According to DFT (r2SCAN), Pt$_2$CuGa$_3$ intermetallic (R$\bar{3}$c) has a number of electrons in occupied 5d states per Pt atom of 9.0, a centre of gravity of the occupied Pt 5d states with respect to the Fermi energy of -3.85 eV, a number of electrons in occupied 3d states per Cu atom of 9.7, a centre of gravity of the occupied Cu 3d states with respect to the Fermi energy of -3.43 eV, a number of electrons in occupied 4s states per Ga atom of 1.3 and a centre of gravity of the occupied Ga 4s states with respect to the Fermi energy of -6.45 eV.
At the DFT (r2SCAN) level, Tl$_2$MgO$_4$ (thallium magnesium oxide) (Imma) shows a number of electrons in occupied 6s states per Tl atom of 0.8, an occupied Tl 6s band center relative to the valence band maximum of -5.21 eV, a number of electrons in occupied 6p states per Tl atom of 0.8, an occupied Tl 6p band center relative to the valence band maximum of -2.83 eV, a number of electrons in occupied 2p states per O atom of 5.1 and an occupied O 2p band center relative to the valence band maximum of -2.06 eV.
According to r2SCAN+rVV10, ordered TlBr$_{0.2}$Cl$_{0.8}$ (R$\bar{3}$m) has an effective mass of electrons of 0.35 m₀.
According to r2SCAN + spin-orbit coupling, CaSi6N8 (Imm2) has an energy separation of the spin-split valence bands of 0.00 meV and a spin-orbit-induced spin splitting in the conduction band of 0.00 meV.
According to DFT (r2SCAN), ScPt$_{12}$Sn$_3$ intermetallic (P4/mmm) has an imaginary dielectric function ε$_2$ (interband only) at 0.5 eV of 17, an imaginary dielectric function ε$_2$ (interband only) at 0.75 eV of 23, an imaginary dielectric function ε$_2$ (interband only) at 1 eV of 30, an imaginary dielectric function ε$_2$ (interband only) at 1.25 eV of 37, an imaginary dielectric function ε$_2$ (interband only) at 1.5 eV of 33 and an imaginary dielectric function ε$_2$ (interband only) at 2 eV of 40.
At the hybrid DFT (HSE06) level, Cs$_2$Tl$_3$OsO$_6$ (cesium thallium osmium oxide) (C2/m) shows a calculated smallest valence-to-conduction band separation at the same k-point of 0.39 eV.
At the DFT (r2SCAN) level, Mg$_2$TaNbN$_4$ (magnesium tantalum niobium nitride) (P2/m) shows an imaginary dielectric function ε$_2$ (interband only) at 0.5 eV of 3.6, an imaginary dielectric function ε$_2$ (interband only) at 0.75 eV of 0.86, an imaginary dielectric function ε$_2$ (interband only) at 1 eV of 0.43, an imaginary dielectric function ε$_2$ (interband only) at 1.25 eV of 0.35, an imaginary dielectric function ε$_2$ (interband only) at 1.5 eV of 0.39 and an imaginary dielectric function ε$_2$ (interband only) at 2 eV of 0.39.
At the r2SCAN+rVV10 level, Cs2 Ge1 H4 (P2$_1$/m) shows a m$_e$* (DOS) of 1.4 m₀, an effective conduction band density of states (300 K) of 4.2e+19 per cm³, an energy separation to the next conduction band of 0.00 eV, a m$_h$* of 9.9 m₀, a density-of-states mass m$_d$* for holes of 13 m₀ and a 300 K effective density of valence-band states N$_V$ of 1.1e+21 per cm³.
According to r2SCAN+rVV10, CaPb$_2$S$_3$ (calcium lead sulfide) (Immm) has a shortest Ca–S bond length of 2.85 angstrom and a shortest Pb–S bond length of 2.94 angstrom.
At the r2SCAN+rVV10 level, C$_{24}$H$_{27}$N$_3$O$_8$SZn (P1) shows a band gap pressure coefficient of 23.8 meV/GPa, a calculated volume deformation potential of the band gap a$_V$ of -0.35 eV, a calculated a$_V$ (lowest direct gap) of -0.57 eV and an incompressibility K of 14.9 GPa.
According to DFT (r2SCAN), Fe3Pt (I4/mmm) has a ρ of 11.4 g/cm3.
According to r2SCAN+U+rVV10, Cs$_3$SrMn$_2$Br$_9$ (cesium strontium manganese bromide) (P$\bar{3}$m1) has a shortest Mn–Br bond length of 2.66 angstrom, a shortest Sr–Br bond length of 2.94 angstrom and a shortest Cs–Br bond length of 3.87 angstrom.
According to DFT (r2SCAN), Cu$_2$NiS$_4$ (copper nickel sulfide) (Imma) has a shortest Cu–S bond length of 2.23 angstrom and a shortest Ni–S bond length of 2.28 angstrom.
At the DFT (r2SCAN) level, HfB (Cmcm) shows a L* (CIELAB colour) of 73, an a* value of 0.00, a b* of 13 and a C* of 13.
According to DFT (r2SCAN), Ge1 Rh6 Sb3 Sr1 (P$\bar{6}$m2) has an intraband plasma frequency of 3.09 eV, a r.m.s. Fermi speed of 3.76 ×10⁵ m/s, a ρ·λ of 21.0 ×10⁻¹⁶ Ω m², a ħω_p,min of 2.91 eV, a largest principal value of ω$_p$ of 3.17 eV and a ρλ product along the best axis of 19.8 ×10⁻¹⁶ Ω m².
According to DFT (r2SCAN), Ca$_3$Pd$_2$In$_9$ intermetallic (Immm) has a calcium 3d density of states at the Fermi energy per eV per calcium atom of 0.26, a palladium 4d density of states at the Fermi energy per eV per palladium atom of 0.18, an indium 5s density of states at the Fermi energy per eV per indium atom of 0.030 and an indium 5p density of states at the Fermi energy per eV per indium atom of 0.26.